* SrPtH4 (Immm, No. 71): DFT-r2SCAN average ε∞ 4.841, n_avg (long-wavelength limit, mean over directions) 2.200